Calculated properties

Al on Ge's site next to In on Ge's site in diamond-cubic Ge (space group Fd-3m) was studied in DFT (r2SCAN), where its E_rel (lowest found at r = 4.01 Å, q = -2, zero at the nearest pair) equals -0.49 eV, its E_rel (lowest found at r = 4.71 Å, q = -2, zero at the nearest pair) equals -0.55 eV and its E_rel (lowest found at r = 5.68 Å, q = -2, zero at the nearest pair) equals -0.56 eV. Within DFT (r2SCAN), a B–Al defect pair (B_Si–Al_Si) in Si is found to have an E_rel (lowest found at r = 3.85 Å, q = -2, zero at the nearest pair) of 0.04 eV, an E_rel (lowest found at r = 4.52 Å, q = -2, zero at the nearest pair) of 0.02 eV and an E_rel (lowest found at r = 5.45 Å, q = -2, zero at the nearest pair) of -0.03 eV.